Q: What does rev-vdW-DF2 give for Cd at the Al position (next to 6 Al, 3 Co, 2 Rh and 3 Ru) in RuRhCoAl3 in P3m1, no. 156 (1 in 18) (remark: doubtful: it includes the strain energy of another functional's geometry)?
A: The substitutional energy is 2.9 eV.

Q: What does PBEsol give for Y4HfRh5 in P4/mmm?
A: The theoretical band gap is 0.0 eV.

Task: estimate the PBEsol result for ZrFeRhGa in F-43m, no. 216.
Answer: C44 94.01 GPa, polycrystalline Poisson's ratio ν (Hill average) 0.302, speed of sound (longitudinal, polycrystalline) 5.865 km/s, vt (polycrystal) 3.125 km/s and Debye temperature from elastic wave velocities 428.4 K

Q: What does r2SCAN give for As substituting for Ge (site 1 of 3) in Si8C5Ge3 in Cm (1 in 6)?
A: The substitutional energy is 0.0 eV.

Task: estimate the PBEsol result for Co5NiIn2 in I4/mmm.
Answer: volume 13 Å³/atom

Q: What does PBEsol give for TiTaZnC in R3m, no. 160?
A: The softest optical mode frequency at q = 0 (negative if unstable) is 106.1 cm-1.

Q: What does HSE06 give for Hf substituting for Fe in cubic perovskite SrFeO3 in Pm-3m (1 in 7)?
A: The electronic DOS in a window of about ±0.4 eV centered on the Fermi energy is 0.010 states/eV per atom, the cell spin magnetic moment is 24 Bohr magnetons and the largest on-site spin moment is 3.430 Bohr magnetons.

Task: estimate the optPBE-vdW result for a neutral Y-on-Ag antisite in BaYAgSSe2 in Cmcm (36-atom cell, from the pure elements) (remark: doubtful: it includes the strain energy of another functional's geometry).
Answer: energy of formation -0.2 eV

Task: estimate the HSE06 result for the HfZrNb2Si2 (100) surface in I4mm, no. 107 (3.8 Å film).
Answer: electronic DOS in a window of about ±0.2 eV centered on the Fermi energy 1.051 states/eV per atom

Task: estimate the TM result for a film with its surfaces parallel to the (110) planes of HfCu2In (about 9 Å thick, with Au for the outermost Cu).
Answer: E_vac − EF 4.8 eV

Q: What does HSE06 give for a neutral Sn vacancy in CaIrSn in P31m (27-atom cell, from the pure elements) (remark: doubtful: it includes the strain energy of another functional's geometry)?
A: The energy of formation is 2.6 eV.

Q: What does r2SCAN give for Cd substituting for Al (6-fold site) in CaY2Cu2Al7 in R-3m (1 in 28)?
A: The substitutional energy is 0.6 eV.

Task: estimate the HSE06 result for the In2GaAlTe4 (100) surface in I-42m, no. 121 (12.4 Å film).
Answer: electron affinity 4.8 eV

Task: estimate the r2SCAN result for neutral H at an interstitial site in SnGe6 in R-3m, no. 166 (42-atom cell).
Answer: electronic DOS in a window of about ±0.4 eV centered on the Fermi energy 0.095 states/eV per atom

Task: estimate the r2SCAN result for P at the O position in Ba2SrSeO6 in Fm-3m, no. 225 (1 in 24).
Answer: cell spin magnetic moment 1 Bohr magnetons and largest on-site spin moment 0.350 Bohr magnetons

Task: estimate the r2SCAN+D3(BJ) result for Bi at the Zn position in ZnBr2 (zinc(II) bromide) in P4_2/nmc, no. 137 (1 in 8).
Answer: unit-cell edge length a 3.872 Å, lattice parameter c 12.00 Å, mean distance between the dopant and its 4 nearest neighbours 2.925 Å and relative change in volume per atom 5.492 %

Task: estimate the WC result for the CoPtCu (110) surface in P4mm, no. 99 (7.6 Å film).
Answer: electronic DOS in a window of about ±0.2 eV centered on the Fermi energy 0.827 states/eV per atom, spin polarization near EF -54.81 % and largest on-site spin moment 1.959 Bohr magnetons

Task: estimate the SCAN+rVV10 result for TiMo2Se2Te4 in P3m1, no. 156.
Answer: theoretical E_gap (HOMO-LUMO) 0.000 eV

Task: estimate the HSEsol result for a neutral N vacancy defect (next to 3 Al and 1 In) in ScInAl2N4 in P3m1, no. 156 (32-atom cell).
Answer: theoretical E_gap (HOMO-LUMO) 0.000 eV

Q: What does r2SCAN give for Au substituting for Ni in NiAgCu2Al6 in P3m1 (1 in 4)?
A: The substitutional energy is 1.1 eV.

Task: estimate the HSE06 result for Li at the Pb position in PbCdZn2Se4 in I-4, no. 82 (1 in 4).
Answer: theoretical largest spacing between adjacent energy levels near the Fermi level 1.479 eV and theoretical E_gap (HOMO-LUMO) 0.000 eV

Task: estimate the optB86b-vdW result for Pb at the Cu position in Pt7Cu in Fm-3m, no. 225 (1 in 4) (remark: doubtful: it includes the strain energy of another functional's geometry).
Answer: substitutional energy 0.4 eV

Q: What does GAM give for As at the Se position in Cu2HgSiSe2Te2 in C2, no. 5 (1 in 8)?
A: The substitutional energy is 0.9 eV.

Task: estimate the HSE06 result for Ga8PAs6Sb in Pm, no. 6.
Answer: theoretical largest spacing between adjacent energy levels near the Fermi level 0.945 eV and theoretical E_gap (HOMO-LUMO) 0.945 eV